{"compound": "IrPtGe2(100) surface", "space_group": "Pmn21, orthorhombic", "system": "thickness t = 5.5 Å", "method": "LDA", "work function [eV]": 5.01}
{"compound": "Sr2CuO4", "system": "thin film exposing the (001) face, around 12 Å in thickness, indices relative to the ordered structure's axes, outermost Sr exchanged for Pb", "method": "r2SCAN", "work function [eV]": 5.10}
{"compound": "ordered GaSb0.75As0.25", "space_group": "P-43m, cubic", "method": "PET-OMat-S (machine-learned potential)", "B_0 [GPa]": 47}
{"compound": "ZrGa2-type TiAl2(010) surface", "system": "thickness t = 18.1 Å", "method": "PBEsol", "average nearest-neighbour interatomic distance [Å]": 2.712, "separation of the film's two opposite outermost atomic planes [Å]": 16.29, "minimum atomic pair distance r_min [Å]": 2.666}
{"compound": "CaPdBr6", "space_group": "R-3, rhombohedral", "system": "Ag dopant on a Pd site, 1-in-4 replacement", "method": "r2SCAN", "total magnetic moment per cell [Bohr magnetons]": 1.02, "maximum local spin moment [Bohr magnetons]": 0.248}
{"compound": "Zn3S2Se", "space_group": "Imm2, orthorhombic", "method": "PBEsol", "remark": "doubtful: it includes the strain energy of another functional's geometry", "formation energy per atom [eV per atom]": -0.67}
{"compound": "SrGa2H2", "space_group": "P-3m1", "system": "neutral Ga vacancy, 30-atom cell", "method": "r2SCAN+D4", "density of states N(E) averaged over approximately E_F ± 0.4 eV [states/eV per atom]": 0.155}
{"compound": "MgCoO2", "space_group": "R-3m, rhombohedral", "system": "Bi dopant on a Co site, 25% Bi doping", "method": "rSCAN", "density of states N(E) averaged over approximately E_F ± 0.4 eV [states/eV per atom]": 0.289, "spin polarisation near the Fermi level [%]": -100, "total magnetic moment per cell [Bohr magnetons]": 8, "maximum local spin moment [Bohr magnetons]": 2.450}